Calculated properties

* Al4SbAs3 (P-43m): r²SCAN volume per atom 24.4 A^3/atom
* Sn2S3Se (Cm): SevenNet-l3i5+D3(BJ) (machine-learned potential) volume per atom 23.6 A^3/atom
* TaNb2Si9C12 (P31m): SevenNet-l3i5 (machine-learned potential) volume per atom 11.3 A^3/atom
* HZO (HfZrO4) (Pban): MACE-MPA-0 (machine-learned potential) volume per atom 11.5 A^3/atom
* Ba2TeS (P4/mmm): LDA volume per atom 36.2 A^3/atom
* Fe4MnCo2Pt (P4/mmm): GGA-PBE volume per atom 12.3 A^3/atom
* SrFePdGe2 (I-4m2): GGA-PBEsol volume per atom 18.6 A^3/atom
* YInN2 (P4/mmm): GGA-PBEsol volume per atom 13.6 A^3/atom